Calculated properties

We ran PBEsol on AlCu (P4/mmm) ((001) in-plane biaxial strain of +2.25%) (remark: without LO-TO splitting) and found that its top optical phonon is 250 cm-1.